[rev-vdW-DF2//r2SCAN+rVV10] methylated amorphous SiO2 (a model of SiOCH), with 2.8 Si-CH3 and 1.4 OH per nm², reaction O-H* + HfCpCl3 → O-HfCl3* + CpH (HfCpCl3 = trichloro(cyclopentadienyl)hafnium), 1.45 nm² cell (remark: r2SCAN+rVV10 missed its lab check on barriers; one patch of a glass that a learned potential made; the slab may have a lower form): surface reaction barrier starting from the adsorbed state = 1.07 eV, transition-state energy relative to the separated reactants = 0.45 eV